Calculated properties

Compound, Symmetry, Theory, Color coordinate L*, a*, "CIELAB b* (+ yellow, − blue)", "CIE 1976 a,b chroma"
orthorhombic Sr₃In₂GeSi, Imm2, DFT-r2SCAN, 72, -3, -3, 4
tetragonal Mg₄In₄Sn₅, I4/m, DFT-r2SCAN, 94, 0.00, 0.00, 0.00
hexagonal Sc₂PdSi₃, P6/mmm, DFT-r2SCAN, 77, -2, 5, 6
cubic Ru₂FeSi, Fm3̄m, DFT-r2SCAN, 78, 2, -4, 4
Ba5Sn4, C2/m, DFT-r2SCAN, 72, -1, -1, 1
hexagonal Sc₂IrGa₃, P6₃/mmc, DFT-r2SCAN, 77, -3, 6, 7
orthorhombic NbNiZn, Pmma, DFT-r2SCAN, 81, 2, -2, 3
tetragonal TaNbW₂, P4/mmm, DFT-r2SCAN, 77, 4, 0.00, 4
Ba4RhI2Cl, P2/m, r2SCAN+rVV10, 57, -1, -3, 3
rhombohedral BaCuF₆, R3̄m, DFT-r2SCAN, 47, -17, -5, 17
orthorhombic SrPdCd₂, Cmcm, DFT-r2SCAN, 84, 4, 12, 13
orthorhombic Y₃Ru₂Sn₇, Cmmm, DFT-r2SCAN, 77, -1, 1, 1
monoclinic Ba₃Pd₂Sb₄, C2/m, r2SCAN+rVV10, 70, 3, -2, 4
MgZr3Tc2, P4/mmm, DFT-r2SCAN, 77, 3, -1, 4
full-Heusler ScNi₂Sn, -, DFT-r2SCAN, 72, 13, 7, 15
tetragonal Ca₃Ag₂Zn, P4/mmm, DFT-r2SCAN, 81, 4, 14, 15
CaNi4Ga4, P42/nmc, DFT-r2SCAN, 76, 1, 9, 9
orthorhombic Mg₅Ir₃, Cmmm, DFT-r2SCAN, 84, 0.00, 5, 5
tetragonal SrAgInSn₂, I4̄m2, DFT-r2SCAN, 81, -1, 4, 4
cubic Ca₂ZnSn, Fm3̄m, DFT-r2SCAN, 78, 3, 1, 3
orthorhombic Sc₅Si₂Sb₂, Cmce, DFT-r2SCAN, 72, 2, 3, 3
Ca2MgIn3, Fmmm, DFT-r2SCAN, 83, -1, 5, 5
tetragonal Ni₅Rh₂Cu, I4/mmm, DFT-r2SCAN, 87, 2, 1, 2
tetragonal Ba₂AuAl₄Si₃, P4̄m2, DFT-r2SCAN, 79, 1, 1, 1
hexagonal Sr₂Au₆Ge₃, P6̄2m, DFT-r2SCAN, 78, 0.00, 8, 8
tetragonal Ca₅Au₄Bi, P4/mmm, DFT-r2SCAN, 83, 3, 23, 23
Au4Zn, I4/m, DFT-r2SCAN, 88, 7, 29, 30
PaTc2Ga, P4/mmm, DFT-r2SCAN, 78, -2, 0.00, 2
Mg5Ag6Al, Immm, DFT-r2SCAN, 87, -4, -7, 8
hexagonal CaZn₂Al₃, P6/mmm, DFT-r2SCAN, 85, 4, -2, 5
orthorhombic YSc₂NiCu₂Al₃, Amm2, DFT-r2SCAN, 77, 2, -1, 2
orthorhombic BaCaPtSi₃, Fmmm, DFT-r2SCAN, 67, 3, 0.00, 3